Q: What does PBEsol give for AuAlOSe in Cmme, orthorhombic?
A: The E_form is -0.98 eV/atom.

Q: What does GAM give for ordered Sn0.125Ge0.75Si0.125 in R3m, rhombohedral?
A: The E_form is 0.05 eV/atom.

Task: estimate the r2SCAN+SOC result for SnV6Sb in Pm-3, cubic.
Answer: E_form -0.20 eV/atom

Q: What does PBEsol give for Ti2Si3C5 in Imm2, orthorhombic?
A: The E_form is -0.13 eV/atom.

Task: estimate the r2SCAN+D4 result for Cs2Li4AsSb in Pmm2.
Answer: E_form -0.70 eV/atom

Q: What does optB88-vdW give for ordered Cs0.5Li2.5Bi in P3m1, trigonal (remark: doubtful: it includes the strain energy of another functional's geometry)?
A: The E_form is -0.55 eV/atom.

Q: What does MACE-MPA-0 (machine-learned potential) give for VFe2Cu in I-4m2?
A: The E_form is 0.04 eV/atom.

Q: What does PBEsol give for TlBr2I in P6_3/mmc, hexagonal?
A: The E_form is -0.59 eV/atom.

Q: What does PBEsol give for Sn2AgLi3O6 in P2_1, monoclinic?
A: The E_form is -1.44 eV/atom.

Task: estimate the PBEsol result for InSc2Li in Cmcm, orthorhombic.
Answer: E_form -0.26 eV/atom

Q: What does r2SCAN give for CsRb2AuC4N4 in Cc?
A: The E_form is -0.27 eV/atom.

Q: What does MS2 give for Ru2YGeSi in I4mm, tetragonal?
A: The E_form is -0.75 eV/atom.

Q: What does PBEsol give for CoNi2Ru in I4/mmm?
A: The E_form is 0.12 eV/atom.

Task: estimate the PBEsol result for Ru2PtTi in P4/mmm, tetragonal.
Answer: E_form -0.49 eV/atom

Q: What does LDA give for Ge3S4Te2 in P3m1, trigonal?
A: The E_form is -0.20 eV/atom.

Task: estimate the PBEsol result for ordered La3Zn2Al0.5Ga0.5 in I4/mmm, tetragonal.
Answer: E_form -0.33 eV/atom